Computed values

r2SCAN-D4//ωB97X-D3(BJ) gives the reaction RhF₄(g) + e⁻ → RhF₃⁺(g) + F⁻(g) + e⁻ (remark: not checked against measurements; a ground state's spin is unsure) an Eth (thermochemical, 0 K) of 11.33 eV.
PBE0-D3(BJ)//ωB97X-D3(BJ) predicts that the gas-phase ion-pair formation e⁻ + PH(tBu) → P(tBu)⁺ (rearranged) + H⁻ + e⁻ (remark: not checked against measurements) has an Eth (thermochemical, 0 K) of 9.64 eV.
PBE0-D3(BJ)//ωB97X-D3(BJ) predicts that the gas-phase dissociative electron attachment e⁻ + ScS → Sc + S⁻ (remark: not checked against measurements) has an Eth (thermochemical, 0 K) of 2.92 eV.
B2GP-PLYP-D3(BJ)//ωB97X-D3(BJ) gives the gas-phase dissociative ionization e⁻ + AlH2(NMe3) → AlH2⁺ + NMe3 + 2 e⁻ (remark: not checked against measurements) an Eth (thermochemical, 0 K) of 8.25 eV.
ωB97M-V//ωB97X-D3(BJ) predicts that electron-impact cracking of GeF(NH₂)₂ gas to GeF(NH₂)⁺ + NH₂ + 2e⁻ (remark: not checked against measurements) has an Eth (thermochemical, 0 K) of 10.92 eV.
B2GP-PLYP-D3(BJ)//ωB97X-D3(BJ) gives the gas-phase DEA reaction AgCl(CO) + e⁻ → Ag(CO) + Cl⁻ (remark: not checked against measurements) an Eth (thermochemical, 0 K) of 0.69 eV.
CCSD(T)//ωB97X-D3(BJ) predicts that the gas-phase electron-impact dissociative ionization e + PdBr₂ → PdBr⁺ + Br + 2e (remark: not checked against measurements; includes a large, rough spin-orbit shift) has an Eth (thermochemical, 0 K) of 11.21 eV.
r2SCAN-D4//ωB97X-D3(BJ) gives the gas-phase dissociative ionization e⁻ + Zr(MeCp)Me(OMe) → Zr(MeCp)(OMe)⁺ + CH3 + 2 e⁻ (remark: not checked against measurements) an Eth (thermochemical, 0 K) of 8.49 eV.
B2GP-PLYP-D3(BJ)//ωB97X-D3(BJ) predicts that the gas-phase dissociative ionization e⁻ + SnCl3(NMe2) → SnCl2(NMe2) + Cl⁺ + 2 e⁻ (remark: not checked against measurements) has an Eth (thermochemical, 0 K) of 16.10 eV.
PBE0-D3(BJ)//ωB97X-D3(BJ) gives the gas-phase dissociative ionization e⁻ + Rh(EtCp) → Rh + EtCp⁺ + 2 e⁻ (remark: not checked against measurements; a ground state's spin is unsure; an atom's spin-orbit lowering may be too small) an Eth (thermochemical, 0 K) of 10.82 eV.
B2GP-PLYP-D3(BJ)//ωB97X-D3(BJ) gives the gas-phase dissociative ionization e⁻ + SnH2Et → SnH2⁺ (as loosely held pieces) + C2H5 + 2 e⁻ (remark: not checked against measurements) an Eth (thermochemical, 0 K) of 9.14 eV.
r2SCAN-D4//ωB97X-D3(BJ) predicts that the gas-phase electron-impact dissociative ionization e + ZrCl₃(NC₄H₈) → ZrCl₂(NC₄H₈)⁺ + Cl + 2e (ligand: pyrrolidino) (remark: not checked against measurements) has an Eth (thermochemical, 0 K) of 11.65 eV.